Calculated properties

A Bi-for-Te substitution (BiTe) in monoclinic SbTeBr in C2/m, no. 12 (1 in 12) was studied in rVV10 (remark: doubtful: the moment doesn't fit the electron count, so bands are partly filled on this k-mesh), where its total spin magnetic moment of the cell equals 0.676 μB and its maximum site-projected spin moment equals 0.106 μB.
Within HSE06, a (100)-oriented orthorhombic Al3Pd surface in Pnma, no. 62 (16.8 Å film) is found to have an electronic DOS in a window of about ±0.2 eV centered on the Fermi energy of 0.265 states/eV per atom.
Within LDA, a (0001)-oriented hexagonal Zn3Ti surface in P6_3/mmc, no. 194 (10.7 Å film) is found to have a work function of 4.27 eV.
a (100)-oriented orthorhombic MgBa2As2 surface in Cmc2_1, no. 36 (4.5 Å film) was studied in HSE12s, where its IP equals 2.72 eV.
Within MEAM (force field), a (10-10)-oriented hexagonal Pt2Fe surface in P6_3/mmc, no. 194 (14.9 Å film) is found to have a surface formation energy of 2.40 J m⁻².
The (11-20) surface of LaCu2InO4 in P-3m1 (7.2 Å film) was studied in HSE06, where its mean NN distance equals 1.910 Å, its geometric slab thickness excluding atomic radii equals 5.620 Å and its smallest interatomic separation equals 1.802 Å.
Within PBEsol, a (10-11) film of RhPt (about 9 Å thick ({533} on the underlying cubic axes), with Ag for the outermost Pt) is found to have a mean NN distance of 2.649 Å, a vertical distance between the top and bottom atoms of 9.010 Å and a nearest-neighbor distance between a substituted site and the rest of the film of 2.780 Å.
Within r²SCAN+SOC, a W-for-Zr substitution (WZr) in tetragonal Ir6ZrHf in P4/mmm, no. 123 (1 in 4) (remark: doubtful: it includes the strain energy of another functional's geometry) is found to have an energy of substitution of 1.31 eV.
Within PBEsol, a (010)-oriented orthorhombic MoNb11 surface in Cmmm, no. 65 (20.8 Å film) is found to have a work function of 4.61 eV.
triclinic Sn4Au3Ag3Sb4 in P-1, no. 2 was studied in PET-MAD-S 1.6 (machine-learned potential), where its B0 equals 65 GPa.
Within r2SCAN, the (11-20) surface of PtNi6 in R-3m (3.8 Å film) (remark: doubtful: it includes the strain energy of another functional's geometry) is found to have a surface formation energy of 2.24 J m⁻².
tetragonal U2O2Te in I4/mmm, no. 139 was studied in vdW-DF2, where its net magnetic moment μ equals 1.19 Bohr magnetons per atom.